{"compound": "B2 ruthenium aluminide", "system": "+2.4% (001) biaxial strain", "method": "r2SCAN", "density of states within about 0.2 eV of the Fermi level [states/eV per atom]": 0.765, "mean Fermi velocity [10⁵ m/s]": 5.702, "energy relative to the unstrained cell [meV/atom]": 16.41, "mean in-plane stress, positive in tension [GPa]": 8.145}